Calculated properties

| Formula | Space group | Case | Functional | N LVM energy (lowest of 3 modes, fixed host) [meV] | N LVM energy (middle of 3 modes, fixed host) [meV] | Highest vibrational mode energy ħω of N (host atoms fixed) [meV] |
|---|---|---|---|---|---|---|
| CW | P-6m2 | N at a vacancy trap on the C sublattice, 6 W and 2 C around the nitrogen atom | DFT (r2SCAN) | 66 | 69 | 69 |